Calculated properties

We ran r2SCAN + T-matrix and Boltzmann transport on W on C's site in 4H-SiC in P63mc (4H polytype, hexagonal (h) C site, charge +3, 1 unpaired electron, W relaxed off the site, like an interstitial beside a vacancy, no free-carrier scattering, 1e20 defects/cm³, averaged over directions) (remark: this method missed its lab check on dopants that give free carriers; the defect's scattering is probably a little low; leaves out scattering by the defect's spin or reorientation) and found that its κ_ph at 300 K for a 20 nm phonon-boundary scattering length is 19.3 W/(m K), its κ_ph at 300 K for a 100 nm phonon-boundary scattering length is 32.2 W/(m K) and its κ_ph at 300 K for a 1000 nm phonon-boundary scattering length is 43.0 W/(m K).

When a Nᵢ center in monoclinic Ga₂O₃ (neutral, 1 unpaired electron, 1e20 defects/cm³, averaged over directions) is calculated with PBEsol (partly with r2SCAN force constants) + T-matrix and Boltzmann transport (remark: the same calculation in r2SCAN missed its lab check; leaves out scattering by the defect's spin or reorientation), the κ_lat at 300 K with defect-induced IFC changes alone (defect mass set to zero) is 15.1 W/(m K).